With HISS + one-dimensional multiphonon theory with HSE06 coupling, we obtain for the germanium-vacancy pair (Ge_Al–Vac_N) in AlN (net magnetization 0 μB (q = +2), 1 μB (q = +1)) (remark: from an extrapolated curve; other routes probably dominate; such values missed their lab check badly, and real capture can be far faster) an electron trapping cross-section at 300 K, direct multiphonon mechanism, trap charge +2 before capture of 6.4e-22 cm².